With r²SCAN, we obtain for SrGeSSe (P4/mmm) an electron effective mass m* of 0.18 m₀.
With r²SCAN+D3(BJ), we obtain for Br1 Cl1 Fr1 K1 (P2/m) an electron effective mass m* of 0.38 m₀.
With PBEsol, we obtain for Ba2ZnO3 (Cmc21) an electron effective mass m* of 0.42 m₀.
Calculations on BeHgZn2S4 (R3m) with TASK yield an electron effective mass m* of 0.29 m₀.
Calculations on Ge2 La1 Nb1 O8 (I-4m2) with r²SCAN (remark: doubtful) yield an electron effective mass m* of 2.80 m₀.
With OFR2, we obtain for ordered Al0.8Ga0.2As (Imm2) (remark: doubtful) an electron effective mass m* of 0.33 m₀.
With r²SCAN+D3(BJ)-ATM, we obtain for Ag1 Hg1 O4 P1 (Pc) an electron effective mass m* of 0.52 m₀.
Calculations on titanium orthosilicate (I-4m2) with SCAN (remark: doubtful) yield an electron effective mass m* of 3.88 m₀.
With r²SCAN, we obtain for Al3 As1 N1 P1 (Imm2) an electron effective mass m* of 0.22 m₀.
With r²SCAN, we obtain for Zn2OS (I-42d) an electron effective mass m* of 0.18 m₀.
With PBEsol, we obtain for Hg1 S3 Zn2 (I2_12_12_1) (remark: doubtful: the gap is so narrow that the bands may be inverted) an electron effective mass m* of 0.10 m₀.
Calculations on Cd1 Mg1 P4 Sn2 (I-4) with PBEsol yield an electron effective mass m* of 0.09 m₀.
Calculations on ZnCdTi4O10 (Amm2) with PBEsol (remark: doubtful) yield an electron effective mass m* of 1.52 m₀.
With r²SCAN-L, we obtain for Mg3CdO4 (P-6m2) an electron effective mass m* of 0.32 m₀.
Calculations on BT2 (Pmmn) with BEEF-vdW (remark: doubtful) yield an electron effective mass m* of 1.67 m₀.
Calculations on Ga2Y2BN5 (Imm2) with r²SCAN yield an electron effective mass m* of 0.24 m₀.
Calculations on Zr2Rh2AsP (P-4m2) with HLE16 (remark: doubtful) yield an electron effective mass m* of 0.42 m₀.
Calculations on zinc silicon nitride (R-3m) with r²SCAN yield an electron effective mass m* of 0.42 m₀.
Calculations on TiPdGe (F-43m) with AM05 yield an electron effective mass m* of 1.13 m₀.
With rVV10, we obtain for W2SeS2Te (Cm) an electron effective mass m* of 0.48 m₀.
Calculations on Al1 Bi2 O6 Sc1 (R3) with rSCAN yield an electron effective mass m* of 0.54 m₀.
Calculations on MoZnInF6 (P312) with mBEEF yield an electron effective mass m* of 1.00 m₀.
With MVS, we obtain for Ba2 Cu1 Li1 Sb2 (P-6m2) an electron effective mass m* of 0.38 m₀.
With HSE06+D3(BJ), we obtain for S6 Ti1 Zr2 (C2/m) (remark: doubtful) an electron effective mass m* of 0.60 m₀.